Task: estimate the ωB97M-V/SMD//B3LYP-D4 result for the first transition state in the aqueous cleavage of the Si-Si bond of SiH(SiH3)(OH)-SiH3 (a cluster model of silicon) by F⁻ with NH4⁺ (3 further explicit waters, etchant at 1 mol/L, its parts already together, associative path; at this point: Si-F forms).
Answer: Wiberg bond index (WBI) for the Si-Si bond to the departing group 0.95, charge of the central Si in Knizia's intrinsic atomic orbital scheme 0.75 e, IAO charge on the leaving Si 0.35 e and WBI of the forming Si–F bond 0.20

Task: estimate the ωB97M-V/SMD//B3LYP-D4 result for the transition state in the aqueous cleavage of the Si-Si bond of SiH3-SiH3 (a cluster model of silicon) by water (no further explicit waters, etchant at 1 mol/L, direct path with no adduct; at this point: Si-O forms, Si-Si breaks and H transfer).
Answer: Wiberg bond index (WBI) for the Si-Si bond to the departing group 0.37, charge of the central Si in Knizia's intrinsic atomic orbital scheme 0.85 e, IAO charge on the leaving Si -0.11 e and WBI of the forming Si–O bond 0.49

Q: What does ωB97M-V/SMD//B3LYP-D4 give for the first transition state in the aqueous oxidation of the Si-Si bond of SiH(OH)-Si on an edge of a ten-atom cage cut from silicon and capped with H, as on a (100) face (a cluster model of silicon) by H2O2 with HCl (3 further explicit waters, etchant at 1 mol/L, its parts already together, multistep oxidation; at this point: Si-O forms and H transfer)?
A: The Wiberg bond index (WBI) for the Si-Si bond to the departing group is 0.94, the charge of the central Si in Knizia's intrinsic atomic orbital scheme is 0.63 e, the IAO charge on the leaving Si is 0.02 e and the WBI of the forming Si–O bond is 0.40.

Task: estimate the ωB97M-V/SMD//B3LYP-D4 result for the first transition state in the aqueous cleavage of the Si-Si bond of SiH-Si at a corner of a ten-atom cage cut from silicon and capped with H, as on a (111) face (a cluster model of silicon) by water (helped by NH3) (3 further explicit waters, etchant at 1 mol/L, direct path with no adduct; at this point: Si-O forms, Si-Si breaks and H transfer).
Answer: Wiberg bond index (WBI) for the Si-Si bond to the departing group 0.73, charge of the central Si in Knizia's intrinsic atomic orbital scheme 0.35 e, IAO charge on the leaving Si 0.03 e and WBI of the forming Si–O bond 0.32

Task: estimate the ωB97M-V/SMD//B3LYP-D4 result for the second transition state in the aqueous oxidation of the Si-Si bond of SiH(SiH3)2-SiH3 (a cluster model of silicon) by HO2⁻ (2 further explicit waters, etchant at 1 mol/L, multistep oxidation; at this point: Si-O forms, Si-Si breaks, O-O breaks and H transfer).
Answer: Wiberg bond index (WBI) for the Si-Si bond to the departing group 0.68, charge of the central Si in Knizia's intrinsic atomic orbital scheme -0.02 e, IAO charge on the leaving Si 0.68 e and WBI of the forming Si–O bond 0.18

Q: What does ωB97M-V/SMD//B3LYP-D4 give for the third transition state in the aqueous oxidation of the Si-Si bond of Si(OH)3-SiH2OH (a cluster model of silicon) by H2O2 (3 further explicit waters, etchant at 1 mol/L, multistep oxidation; at this point: Si-O forms, Si-Si breaks, O-O breaks and 2 H transfers)?
A: The Wiberg bond index (WBI) for the Si-Si bond to the departing group is 0.61, the charge of the central Si in Knizia's intrinsic atomic orbital scheme is 1.58 e and the IAO charge on the leaving Si is 0.79 e.

Q: What does ωB97M-V/SMD//B3LYP-D4 give for the second transition state in the aqueous oxidation of the Si-Si bond of SiHF-Si on an edge of a ten-atom cage cut from silicon and capped with H, as on a (100) face (a cluster model of silicon) by H2O2 with HF (3 further explicit waters, etchant at 1 mol/L, its parts already together, multistep oxidation; at this point: Si-O forms, Si-Si breaks, O-O breaks and H transfer)?
A: The Wiberg bond index (WBI) for the Si-Si bond to the departing group is 0.70, the charge of the central Si in Knizia's intrinsic atomic orbital scheme is 0.94 e and the IAO charge on the leaving Si is -0.03 e.

Task: estimate the ωB97M-V/SMD//B3LYP-D4 result for the second transition state in the aqueous cleavage of the Si-Si bond of SiH2(SiH3)-SiH3 (a cluster model of silicon) by HF (1 further explicit water, etchant at 1 mol/L, associative path; at this point: Si-Si breaks and H transfer).
Answer: Wiberg bond index (WBI) for the Si-Si bond to the departing group 0.53, charge of the central Si in Knizia's intrinsic atomic orbital scheme 0.70 e and IAO charge on the leaving Si -0.05 e

Task: estimate the ωB97M-V/SMD//B3LYP-D4 result for the second transition state in the aqueous cleavage of the Si-Si bond of SiH(OSiH3)2-SiH3 (a cluster model of silicon's native oxide) by HF2⁻ with NH4⁺ (3 further explicit waters, etchant at 1 mol/L, its parts already together, associative path; at this point: Si-Si breaks and 2 H transfers).
Answer: Wiberg bond index (WBI) for the Si-Si bond to the departing group 0.40, charge of the central Si in Knizia's intrinsic atomic orbital scheme 1.55 e and IAO charge on the leaving Si -0.15 e

Task: estimate the ωB97M-V/SMD//B3LYP-D4 result for the first transition state in the aqueous cleavage of the Si-Si bond of Si(SiH3)3-SiH3 (a cluster model of silicon) by water (helped by NH3) (3 further explicit waters, etchant at 1 mol/L, associative path; at this point: Si-O forms and H transfer).
Answer: Wiberg bond index (WBI) for the Si-Si bond to the departing group 0.96, charge of the central Si in Knizia's intrinsic atomic orbital scheme 0.13 e, IAO charge on the leaving Si 0.38 e and WBI of the forming Si–O bond 0.27